## Sr₈Rh₃TaO₁₆ (I4̄)
DFT-r2SCAN results
B/G: 2.22
longitudinal sound velocity: 5.97 km/s
transverse elastic wave velocity vt: 3.17 km/s
mean sound velocity vm: 3.54 km/s
Debye characteristic temperature: 439 K
κ_min: 1.2 W/m·K

## Pr₃NbO₄Cl₆ (P6₃/m)
DFT-r2SCAN results
mean Bader charge on praseodymium atoms: 2.23 e
mean Bader charge on niobium atoms: 2.84 e
mean Bader charge on oxygen atoms: -1.26 e
mean Bader charge on chlorine atoms: -0.75 e

## Ta₄GeC₂P (P6̄m2)
DFT-r2SCAN results
incompressibility: 239 GPa

## MnCoSb (P4/nmm)
DFT-r2SCAN results
reflection dip wavelength λ_dip: 530 nm
reflectivity at the dip: 42 %

## gallium(III) phosphate (Cc)
DFT-r2SCAN results
shortest P–O bond length: 1.53 Å
shortest Ga–O bond length: 1.82 Å

## V4WRu5 (P4/mmm)
DFT-r2SCAN results
remark: metallic, and in good metals electrons carry most of the heat
B/G: 2.96
longitudinal sound velocity: 6.03 km/s
transverse elastic wave velocity vt: 2.91 km/s
mean sound velocity vm: 3.27 km/s
Debye characteristic temperature: 407 K
κ_min: 1.2 W/m·K

## LaNiPdZn (R3m)
DFT-r2SCAN results
formation energy per atom: -0.5 eV per atom

## CsSrCdF₆ (Imma)
DFT-r2SCAN results
mean Bader charge on cesium atoms: 0.94 e
mean Bader charge on strontium atoms: 1.73 e
mean Bader charge on cadmium atoms: 1.65 e
mean Bader charge on fluorine atoms: -0.72 e